{"formula": "Ruddlesden-Popper Ba2SnO4", "sg": "I4/mmm, No. 139", "case": "species: H2O", "xc": "r2SCAN+rVV10", "energy given off on taking up H2O [eV per molecule]": 1.37, "mass that the first step takes up as H2O [%]": 2.0}